Calculated properties

4H SiC(11-20) on I41/amd SrCu2O2(100); r2SCAN+rVV10 with HSE06 band edges; ΔEv (film relative to the substrate) 0.889 eV; ΔEc (film relative to the substrate) 0.937 eV
P-3m1 MgCl2(0001) on P-3m1 La2O2S(0001); r2SCAN+rVV10 with HSE06 band edges; ΔEv (film relative to the substrate) -3.40 eV; ΔEc (film relative to the substrate) -0.484 eV
ZrB12(100) (Fm-3m) with a Cu(100) (Fm-3m) overlayer, fit 3; r2SCAN+rVV10; work of interfacial separation 3.40 J/m2; shortest interfacial contact distance 2.11 Å; interfacial contact potential -0.364 eV
HfO2(111) (P21/c) with a TaRu(111) (P4/mmm) overlayer; r2SCAN+rVV10 (remark: this method failed a lab check: work of separation); work of interfacial separation 2.46 J/m2
La2Si2O7(001) (P21/c) with a TbAsO4(110) (I41/amd) overlayer; r2SCAN+rVV10; work of interfacial separation 0.993 J/m2; shortest interfacial contact distance 2.22 Å; interfacial dipole shift 0.215 eV
Cr(110) on a La-terminated La2SiO5(010) (X1 oxyorthosilicate structure) substrate; r2SCAN+rVV10 with HSE06 band edges; n-type Schottky barrier 2.05 eV
Zr9O10 in C2, No. 5; DFT-r2SCAN; shear elastic modulus 127 GPa; Young's modulus (Y) 317 GPa
Zn4In2O7 in P63/mmc, No. 194; DFT-r2SCAN; theoretical density 6.10 g/cm^3; decomposition energy (negative if stable) 83 meV per atom; cohesive energy (E_coh) 3.99 eV/atom
MoTe2(0001) (P63/mmc) with a WS2(0001) (P63/mmc) overlayer; r2SCAN+rVV10; work of interfacial separation 0.321 J/m2; shortest interfacial contact distance 3.67 Å; interfacial dipole shift 0.0500 eV
ZrSi2N4 in P-3m1; DFT-r2SCAN; shear elastic modulus 82 GPa; Young's modulus (Y) 193 GPa
Fm-3m K2Te(110) on F-43m ZnSe(110); r2SCAN+rVV10 with HSE06 band edges; ΔEv (film relative to the substrate) -0.532 eV; ΔEc (film relative to the substrate) -0.0919 eV
Pt2InSn in P-6m2, (10-10) surface; DFT-r2SCAN; surface energy γ 1.00 J/m2
Fm-3m NaCl(110) on F-43m BeS(110); r2SCAN+rVV10 with HSE06 band edges; ΔEv (film relative to the substrate) -1.33 eV; ΔEc (film relative to the substrate) 1.27 eV
Pm-3m NbIr3(110) on F-43m BAs(110); r2SCAN+rVV10 (remark: this method failed a lab check: work of separation); work of interfacial separation 3.92 J/m2
Ba7SrPb4Ti4O24 in P-43m, No. 215; DFT-r2SCAN; shear elastic modulus 88 GPa; Young's modulus (Y) 221 GPa
SrCl2(111) (Fm-3m)/MoSe2(0001) (P63/mmc); r2SCAN+rVV10 with HSE06 band edges; ΔEv (film relative to the substrate) -2.57 eV; ΔEc (film relative to the substrate) 2.68 eV
CaO(100) (Fm-3m) with a LiCl(100) (Fm-3m) overlayer; r2SCAN+rVV10; work of interfacial separation 0.344 J/m2; shortest interfacial contact distance 1.92 Å; interfacial dipole shift 0.995 eV
KF(100) (Fm-3m)/AgScO2(01-12) (R-3m); r2SCAN+rVV10 with HSE06 band edges; ΔEv (film relative to the substrate) -3.50 eV; ΔEc (film relative to the substrate) 1.37 eV
ZnxCd1−xSe (x = 0.5)/Zn0.25Cd0.125Mg0.625Se heterojunction, coherently strained to (001)-oriented InP; HSE06+SOC; ΔEc (second layer relative to the first layer) 0.592 eV; ΔEv (first layer relative to the second layer) 0.474 eV; calculated band gap Eg of the first layer 1.75 eV; calculated band gap Eg of the second layer 2.82 eV
HfO2(100) (P42/nmc) with a Lu2O3(110) (Ia-3) overlayer; r2SCAN+rVV10; work of interfacial separation 3.35 J/m2; shortest interfacial contact distance 2.07 Å; interfacial dipole shift -0.856 eV
RbCl(110) (Fm-3m)/Y2SiO5(20-1) (C2/c), fit 2; r2SCAN+rVV10 with HSE06 band edges; ΔEv (film relative to the substrate) 0.0306 eV; ΔEc (film relative to the substrate) -0.238 eV
Hf2N2S(01-11) (P-3m1) with an In(101) (I4/mmm) overlayer; r2SCAN+rVV10 (remark: this method failed a lab check: work of separation); work of interfacial separation 0.647 J/m2
Zr2BeB3 in P6/mmm, No. 191; DFT-r2SCAN; cell volume per atom 11.0 Å³/atom
GaAs1−xSbx (x = 0.625)/InxAl1−xAs (x = 0.25) heterojunction, coherently strained to (001)-oriented In0.235Ga0.765As; HSE06+SOC; ΔEc (second layer relative to the first layer) 0.132 eV; ΔEv (first layer relative to the second layer) 1.08 eV; calculated band gap Eg of the first layer 0.721 eV; calculated band gap Eg of the second layer 1.93 eV
NaSbO3/CaxPb1−xSnO3 (x = 0.5) heterojunction, coherently strained to (001)-oriented SrTiO3; a dielectric-dependent hybrid+SOC; ΔEv (first layer relative to the second layer) -1.64 eV; calculated band gap Eg of the first layer 3.31 eV; calculated band gap Eg of the second layer 3.51 eV
monolayer HfS2 on Cd(0001); r2SCAN+rVV10; work per unit area to rigidly separate the interface 0.481 J/m2; interfacial separation d_int 3.03 Å; contact work function 4.05 eV; E_vac(with sheet) − E_vac(without sheet) 1.00 eV
ZrTa2GaC2 in P63/mmc, (10-10) surface; DFT-r2SCAN; surface energy γ 2.04 J/m2
CaS(100) (Fm-3m)/HfO2(001) (P42/nmc); r2SCAN+rVV10 with HSE06 band edges; ΔEv (film relative to the substrate) 3.21 eV; ΔEc (film relative to the substrate) 0.296 eV
SrS2(112) (I4/mcm) with a SrBi2O4(100) (C2/m) overlayer; r2SCAN+rVV10; work of interfacial separation 0.575 J/m2; shortest interfacial contact distance 2.66 Å; interfacial dipole shift -0.549 eV
SrSi6N8(100) (Imm2) with a Ca2Ge(100) (Pnma) overlayer, fit 2; r2SCAN+rVV10; work of interfacial separation 1.98 J/m2; shortest interfacial contact distance 2.03 Å; interfacial dipole shift -2.09 eV
Fm-3m LaBi(100) on Fm-3m CaO(100), fit 2; r2SCAN+rVV10 with HSE06 band edges (remark: this method failed a lab check: a barrier's change between two metals on one substrate); n-type Schottky barrier 2.21 eV; p-type Schottky barrier 3.10 eV
HfGe2(001) (Cmcm) contact to ZnF2(100) (P42/mnm); r2SCAN+rVV10 with HSE06 band edges (remark: this method failed a lab check: a barrier's change between two metals on one substrate); n-type Schottky barrier 0.673 eV; p-type Schottky barrier 5.48 eV